Calculated properties

Compound & System & Method & Remark & Result \\
\hline
Zn2SnO4 (P4122) with Sb on 6.25% of the Sn sites (7.7×10²⁰ cm⁻³) & periodic array of neutral dopants, at the undoped r2SCAN lattice, no spin-orbit coupling & LAK on r²SCAN geometries & not checked against measurements & number of free electrons per dopant 1 \\
amorphous InGaO_x (In/Ga = 1/2) & O atom (bonded to 1 In and 2 Ga; 2.69 Å from the defect) at an O vacancy holding one H (charge +1; as H on metal; the missing O was bonded to 3 Ga; nearest metals Ga at 1.9 Å, Ga at 1.9 Å, Ga at 2.6 Å, In at 3.2 Å and Ga at 3.3 Å) & r2SCAN & such values missed their lab check; a learned potential made the glass & quadrupole coupling C_Q of ¹⁷O 5.61 MHz; field-gradient asymmetry η 0.42 \\
unpassivated (110) face of rutile-structured SnO2 & ordered monolayer of the thiol C11H25NS (R-SH → RS* + H*, R = 11-aminoundecyl, H* on a surface anion), 3.11 molecules per nm², 2 per cell & optB88-vdW on rev-vdW-DF2 geometries & not checked against measurements; sensitive to the slab's thickness & reaction energy per molecule (from the uncoated surface and the gas, negative if favourable) -3.16 eV \\
amorphous indium gallium zinc oxide with an atomic ratio of In:Ga:Zn = 5:1:6 & O atom (bonded to 2 In and 2 Zn; 3.46 Å from the defect) at an O vacancy (charge +2; the missing O was bonded to 4 Zn; nearest metals Zn at 2.5 Å, Zn at 2.6 Å, Zn at 2.6 Å, Zn at 2.9 Å and Zn at 3.0 Å) & LAK on r²SCAN geometries & such values missed their lab check; a learned potential made the glass & quadrupole coupling C_Q of ¹⁷O 3.45 MHz \\